Simulation summary

DD-PBE0 on HSE06 geometries predicts that Sc(La) in A-type La2O3 (charge +1, spin 1/2, about Cs symmetry, nucleus: La with 7 O at 2.33 to 2.77 Å, 2.77 Å from the atom with the most spin, mean of 2 alike) has a Voronoi atomic spin population ρ of -0.005 electrons.

r²SCAN on HSE06 geometries predicts that Re(Si) in beta-Si3N4 (charge +1, spin 1, about Cs symmetry, nucleus: N with 2 Si at 1.76 Å and 1 Re at 1.94 Å, 1.94 Å from the atom with the most spin) (remark: in a test radical the isotropic part was over 25% off the all-electron value) has an a_iso(¹⁴N) of 0.83 MHz and a nitrogen-14 anisotropic hyperfine parameter (A∥ − a)/2 of 2.40 MHz.

RPBE//rev-vdW-DF2 predicts that AlCl3* → AlCl2* + Cl* on Al/Co-terminated CoAl(110) with 3.3 preadsorbed CH2CHCH2 per nm² (cell cross-section 0.91 nm^2) (remark: the barrier may be too high, as the path starts above the reactants' lowest state; the saddle has no imaginary mode on a rigid slab; the layer rearranges into a higher form than its reference, and a lower one may exist) has a transition-state energy relative to the adsorbed reactant of 0.69 eV and a TS energy vs. gas-phase reactant of 0.04 eV.

HSE06 hybrid DFT predicts that In(Zr) in monoclinic ZrO2 (P2_1/c) (0 charge state, S = 1/2, symmetry close to C1) (remark: a lower, rearranged state exists) has a spin population summed over all In atoms of 0.00 electrons, a spin population summed over all O atoms of 1.03 electrons and a spin population summed over all Zr atoms of -0.04 electrons.

r²SCAN+rVV10 gives the reaction N2H4(g) + C2H5* → N2H3* + C2H6(g) (exchange with a surface group; the molecule's H atom bonds to the surface group's C atom, and the rest of the molecule stays on the surface) at a surface Ga atom on H-passivated GaN(0001), except at the reaction site (75% H coverage of the top-layer atoms, H bonded to a neighbouring Ga, lateral cell area 1.05 nm²) (remark: not checked against measurements) an adsorption energy prior to reaction, negative for binding of -1.96 eV, an E(separated products) − E(separated reactants) of -0.63 eV, an energy of reaction from isolated reactants to adsorbed products, before any product desorbs of -0.74 eV and a desorption energy E_des (gaseous product) of 0.11 eV.

ωB97M-V/C-PCM//B3LYP-D4 predicts that aqueous-phase Si–O bond scission by H3PO4 + H3O⁺ in the SiO2 model cluster Si(OH)2F-OSiH3 (extra explicit H2O: 3, etchant: 1 mol/L, preassociated, mechanism: associative) (remark: this method missed its lab check; the change with temperature is unreliable) has a log10 of the per-bond transition state theory rate in s⁻¹ at 80 °C with 1 M preformed etchant complex of -0.8 and a log10 of the per-bond transition state theory rate in s⁻¹ at 160 °C with 1 M preformed etchant complex of -0.4.

r²SCAN on HSE06 geometries predicts that the O(N)–Sc(Al) center in AlN (charge 0, spin 1/2, about C1 symmetry, nucleus: Al with 3 N at 1.89 to 1.92 Å and 1 O at 1.96 Å, 2.94 Å from the atom with the most spin) (remark: the isotropic part lacks core polarization) has an isotropic hyperfine parameter a for ²⁷Al of 116 MHz and a ²⁷Al dipolar hyperfine coupling b (A∥ = a_iso + 2b) of 15.1 MHz.

r²SCAN+rVV10 gives the reaction AsH3(g) → AsH2* + H* (dissociative adsorption; AsH2 goes to the As atom and H to the Si atom) at the two atoms of one dimer (bare Si and bare As) on clean Si(001) 2×1 (periodic surface cell, 2.36 nm²) (remark: the adsorbed state is at another site) a ZPE correction to the adsorption energy of the unreacted adsorbed state of 0.06 eV.

rev-vdW-DF2 predicts that the reaction Si2Cl6* → 2 SiCl3* on Si-terminated tetragonal MoSi2(112) precovered with 19.4 Mo per nm² (cell cross-section 1.24 nm^2) (remark: this method missed its lab check on clean surfaces' barriers; only an estimate, as no saddle converged; a reactant or product has no intact minimum) has a TS energy vs. gas-phase reactant of -1.30 eV.

r²SCAN on HSE06 geometries predicts that Au(i) in 4H-SiC (P6_3mc) (4H polytype, charge 0, spin 1/2, about C1 symmetry, nucleus: C with 3 Si at 1.81 to 1.90 Å and 1 Au at 2.01 Å, 2.43 Å from the atom with the most spin) (remark: this charge is never the stable one) has a Voronoi atomic spin population ρ of 0.072 electrons.

HSE06 ΔSCF on r²SCAN geometries predicts that an O atom (neighbours Ga at 1.88 Å (which has 4 O), Ga at 1.88 Å (4 O), Ga at 1.89 Å (4 O); 2.84 Å from the defect) at an O vacancy holding one H (charge +1; as H on metal; the missing O was bonded to 1 Ga and 3 Zn; nearest metals Zn at 2.0 Å, Zn at 2.0 Å, Ga at 2.1 Å, Zn at 2.1 Å and Ga at 3.2 Å) in amorphous Ga-Zn oxide (Ga:Zn = 1:1) (remark: not checked against measurements; a learned potential made the glass; without the cell's charged background, about 0.2 eV higher per unit of positive charge) has a core-electron binding energy shift ΔCEBE of O 1s from the O mean in the defect-free film of 0.59 eV.

DD-PBE0 on HSE06 geometries predicts that Ni(Sn) in rutile SnO2 (P4_2/mnm) (charge -1, spin 3/2, about D2h symmetry, nucleus: Ni with 6 O at 2.00 to 2.03 Å, part of the defect and with the most spin) (remark: the ground state is unsure) has a Voronoi atomic spin population ρ of 2.203 electrons.

a mean-field microkinetic model on RPBE//rev-vdW-DF2 (worse than guessing on published processes) gives thermal ALD of CuAl on Al/Cu-terminated η2-CuAl(001) (axes b < c < a) from [Cu(Me-amd)]2, then Al(CH3)2Cl, then H2 (doses: 10 Pa for 2 s then 100 Pa for 10 s then 100 Pa for 10 s, with 5 s purges, Me-amd: N,N'-dimethylacetamidinate) (remark: this model missed its lab check; growth from the precursor alone may be false; the precursor already loosens a ligand as it lands; the model has no sink for the precursor's carbon, so any that stays limits growth; saturation is unsure, as dense layers rebuild the surface; no growth of CuAl, with solid AlN favoured; that may be false, as this functional puts deposition too far uphill) a net areal density of Al atoms added per cycle at 100 °C of -0.011 atoms/nm² and a net areal density of Cu atoms added per cycle at 100 °C of 0.034 atoms/nm².

r2SCAN meta-GGA predicts that a Zn atom (bonded to 4 O at 1.91 to 2.10 Å) in amorphous Ga-Zn-O with Ga:Zn = 1:2 (no defects, quench #6) (remark: such values missed their lab check; a learned potential made the glass) has a ⁶⁷Zn C_Q of 18.4 MHz and an asymmetry parameter of the nuclear quadrupole interaction of 0.82.

rev-vdW-DF2 gives SiH2Cl2 on Mo3Si(110) with Si termination and an Cl precoverage of 8.9 per nm² (cell cross-section 1.35 nm^2) (remark: a rough estimate, and no saddle; the path's top lies elsewhere) an E_pen through the adlayer (relative to the gas phase) of 1.75 eV.

HSE06 hybrid DFT predicts that Pd on C's site in C (Fd-3m) (charge -1, spin 3/2, about Td symmetry, nucleus: Pd with 12 C at 1.87 to 2.58 Å, part of the defect and with the most spin) (remark: transition-metal guests' couplings missed their lab check; the orbital term is left out, and may be large) has a dipolar ¹⁰⁵Pd hyperfine coupling constant T (A∥ = A_iso + 2T) of 0.00 MHz.